(11-20)-oriented epsilon-Ni<sub>3</sub>N surface, slab thickness = 11.4 Å / GGA-PBEsol / surface energy 2.1 J/m2
chalcopyrite AgAlSe2 [I-42d] / HSE / lattice constant a 6.012 Å / lattice constant c 10.98 Å; vs experiment: a = 5.968, c = 10.77 Å (chalcopyrite, 298 K)
tetragonal Hg<sub>19</sub>Cs<sub>5</sub> [I4/m], Au<sub>Hg</sub> (4-fold site), 1 out of 19 / HSE (remark: doubtful: it includes the strain energy of another functional's geometry) / substitution energy 0.1 eV
Sr2Zr3O8 [C2/m] / HSE / volume 15 Å³/atom